{"compound": "Fe₉Co₂Cu", "space_group": "P4/mmm", "method": "r2SCAN", "shear modulus [GPa]": 73, "elastic modulus (E) [GPa]": 192}
{"compound": "CoGa2Al", "space_group": "Cmcm", "method": "r2SCAN", "shear modulus [GPa]": 60, "elastic modulus (E) [GPa]": 153}
{"compound": "Ti₄Ni₂C₃", "space_group": "P3̄m1", "method": "r2SCAN", "shear modulus [GPa]": 107, "elastic modulus (E) [GPa]": 271}
{"compound": "CePt8", "space_group": "R32", "method": "r2SCAN", "shear modulus [GPa]": 44, "elastic modulus (E) [GPa]": 124}
{"compound": "SnSbTe3", "space_group": "R3m", "method": "r2SCAN", "shear modulus [GPa]": 8, "elastic modulus (E) [GPa]": 22}
{"compound": "melilite-type Ba₂ZnGe₂OS₆", "method": "r2SCAN", "shear modulus [GPa]": 21, "elastic modulus (E) [GPa]": 56}
{"compound": "wurtzite GeSi", "space_group": "P63mc", "method": "r2SCAN+rVV10", "shear modulus [GPa]": 64, "elastic modulus (E) [GPa]": 153}
{"compound": "CaScAl", "space_group": "I4/mmm", "method": "r2SCAN", "shear modulus [GPa]": 24, "elastic modulus (E) [GPa]": 59}
{"compound": "K₃Na₃LiAl₃Ge₂O₁₂", "space_group": "P1", "method": "r2SCAN", "shear modulus [GPa]": 30, "elastic modulus (E) [GPa]": 77}
{"compound": "Gd₁₃Sc₃O₂₄", "space_group": "R3̄", "method": "r2SCAN", "shear modulus [GPa]": 60, "elastic modulus (E) [GPa]": 159}
{"compound": "Pt₂₇Cu₅", "space_group": "I4/mmm", "method": "r2SCAN", "shear modulus [GPa]": 77, "elastic modulus (E) [GPa]": 209}
{"compound": "TiV₃Ni₁₂", "space_group": "P4/mmm", "method": "r2SCAN", "shear modulus [GPa]": 105, "elastic modulus (E) [GPa]": 275}
{"compound": "Sc₅GeNb₁₈S₃₆", "space_group": "P312", "method": "r2SCAN+rVV10", "shear modulus [GPa]": 63, "elastic modulus (E) [GPa]": 154}
{"compound": "CsVO₂", "space_group": "P2₁2₁2₁", "method": "r2SCAN+U", "shear modulus [GPa]": 20, "elastic modulus (E) [GPa]": 52}
{"compound": "VMo7PdAu3", "space_group": "P42mc", "method": "r2SCAN", "shear modulus [GPa]": 53, "elastic modulus (E) [GPa]": 149}
{"compound": "Ca12Cr11TaO48", "space_group": "C222", "method": "r2SCAN+U", "shear modulus [GPa]": 29, "elastic modulus (E) [GPa]": 79}
{"compound": "BaZnAs2", "space_group": "Pnma", "method": "r2SCAN+rVV10", "shear modulus [GPa]": 31, "elastic modulus (E) [GPa]": 77}
{"compound": "Pd₅Cd", "space_group": "Cmmm", "method": "r2SCAN", "shear modulus [GPa]": 49, "elastic modulus (E) [GPa]": 134}
{"compound": "Zr₄Pd₃CuPb₄", "space_group": "P4̄3m", "method": "r2SCAN", "shear modulus [GPa]": 52, "elastic modulus (E) [GPa]": 135}
{"compound": "Pd₂₉Tl₇", "space_group": "Pmm2", "method": "r2SCAN", "shear modulus [GPa]": 39, "elastic modulus (E) [GPa]": 107}
{"compound": "rock-salt sodium fluoride", "space_group": "Fm3̄m", "method": "r2SCAN+rVV10", "shear modulus [GPa]": 37, "elastic modulus (E) [GPa]": 91, "experiment": "shear modulus 30.7 GPa, Young's modulus 77 GPa (polycrystal, 298 K)"}
{"compound": "YCu₃O₆", "space_group": "I4₁/a", "method": "r2SCAN+U", "shear modulus [GPa]": 50, "elastic modulus (E) [GPa]": 132}
{"compound": "Hf₅Si₄", "space_group": "P4₁2₁2", "method": "r2SCAN", "shear modulus [GPa]": 95, "elastic modulus (E) [GPa]": 237}
{"compound": "Pa2CuAu3", "space_group": "P6/mmm", "method": "r2SCAN", "shear modulus [GPa]": 61, "elastic modulus (E) [GPa]": 159}
{"compound": "Al₆AsP₅", "space_group": "Cm", "method": "r2SCAN+rVV10", "shear modulus [GPa]": 50, "elastic modulus (E) [GPa]": 126}
{"compound": "IrSiP", "space_group": "Pmn2₁", "method": "r2SCAN", "shear modulus [GPa]": 139, "elastic modulus (E) [GPa]": 339}
{"compound": "LaCu2In", "space_group": "Fm-3m", "method": "PBEsol", "shear modulus [GPa]": 28, "elastic modulus (E) [GPa]": 76}
{"compound": "W₂NiPt₃", "space_group": "Pmmn", "method": "r2SCAN", "shear modulus [GPa]": 139, "elastic modulus (E) [GPa]": 362}
{"compound": "V₆TcRu", "space_group": "I4/mmm", "method": "r2SCAN", "shear modulus [GPa]": 103, "elastic modulus (E) [GPa]": 271}
{"compound": "MgAlAsTe", "space_group": "Pca21", "method": "r2SCAN+rVV10", "shear modulus [GPa]": 23, "elastic modulus (E) [GPa]": 62}
{"compound": "La₈Bi₇IO₃₂", "space_group": "P1", "method": "r2SCAN", "shear modulus [GPa]": 46, "elastic modulus (E) [GPa]": 122}
{"compound": "MoSi₆₃", "space_group": "P4̄3m", "method": "r2SCAN", "shear modulus [GPa]": 64, "elastic modulus (E) [GPa]": 157}